Computed values

- Zn migration along the Σ5 (310)[001] symmetric tilt grain boundary in fcc Cu: DFT-r2SCAN (remark: this method missed its lab check; may depend on the cell's width) Zn interstitial(cy) migration barrier along [1-30] 0.78 eV